[ωB97M-V/SMD//B3LYP-D4] neutral Si–O bond hydrolysis in Si(OSiH3)2F–OSiH3 (SiO2 cluster model) in water, in neat water with 3 additional explicit waters, associative route (remark: this method missed its lab check): electronic energy ΔE of the third reaction intermediate (adduct) measured from the separated reactants = -7.4 kJ/mol, ΔEel for separated reactants → Int4 (adduct) = -9.5 kJ/mol
[ωB97M-V/SMD//B3LYP-D4] the aqueous cleavage of the Si-N bond of Si(NH2)(OH)2-N(SiH3)2 (a cluster model of silicon nitride) by OH⁻ with N(CH3)4⁺, 3 further explicit waters, etchant at 1 mol/L, its parts already together, associative path (remark: this method missed its lab check): electronic energy ΔE of the third reaction intermediate (adduct) measured from the separated reactants = -91.4 kJ/mol, electronic energy of the fourth transition state relative to the separated reactants (Si-N breaks and H transfer) = -39.4 kJ/mol, electronic energy change from the isolated reactants to the product complex = -105.7 kJ/mol
[ωB97M-V/SMD//B3LYP-D4] neutral Si–O bond hydrolysis in SiF3–OSi(OH)3 (SiO2 cluster model) in water, in neat water with 6 additional explicit waters, associative route (remark: this method missed its lab check): electronic energy ΔE of the third reaction intermediate (adduct) measured from the separated reactants = -52.5 kJ/mol, electronic energy change from the isolated reactants to the product complex = -60.8 kJ/mol
[ωB97M-V/SMD//B3LYP-D4] the aqueous cleavage of the Si-N bond of Si(OSiH3)2(NH2)-NHSiH3 (a cluster model of silicon oxynitride) by H2F3⁻, 3 further explicit waters, etchant at 1 mol/L, associative path (remark: this method missed its lab check): electronic energy ΔE of the third reaction intermediate (adduct) measured from the separated reactants = -168.8 kJ/mol, electronic energy change from the isolated reactants to the fourth TS (cleavage of the silicon–nitrogen bond) = -135.1 kJ/mol, electronic energy change from the isolated reactants to the product complex = -189.5 kJ/mol
[ωB97M-V/SMD//B3LYP-D4] aqueous Ge–O bond-breaking reaction between H2O and Ge(OH)3-OSiH3 (a molecular model of the oxide of SiGe), in neat water with 4 additional explicit waters, associative route (remark: this method missed its lab check): electronic energy ΔE of the third reaction intermediate (adduct) measured from the separated reactants = -28.6 kJ/mol, electronic energy change from the isolated reactants to the fourth TS (cleavage of the germanium–oxygen bond) = -25.0 kJ/mol, electronic energy change from the isolated reactants to the product complex = -41.0 kJ/mol